Calculated properties

DFT (r2SCAN) gives a (011) slab of C2SiTi4 (Cmcm, no. 63) a vacuum work function of 4.08 eV.

DFT (r2SCAN) predicts that a (0001) slab of Ho2Ir3Tm2 (R-3m, no. 166) has a vacuum work function of 2.54 eV.

r2SCAN+rVV10 gives the (170) surface of TaNbB (Cmcm) a vacuum work function of 4.29 eV.

DFT (r2SCAN) predicts that a (11-1) slab of Cu5Sn (C2/m, no. 12) has a vacuum work function of 4.40 eV.

DFT (r2SCAN) predicts that the (001) surface of Cu7Ge3 (C2/m) has a vacuum work function of 4.73 eV.

DFT (r2SCAN) predicts that a (010) slab of Cd3La2Ni2 (Cmmm, no. 65) (spin-restricted) has a vacuum work function of 3.54 eV.

DFT (r2SCAN) predicts that a (110) slab of Cu4LaY5 (P4/mmm, no. 123) has a vacuum work function of 3.12 eV.

DFT (r2SCAN) predicts that a (105) slab of B10Rh14Sr5 (Fmmm, no. 69) has a vacuum work function of 3.21 eV.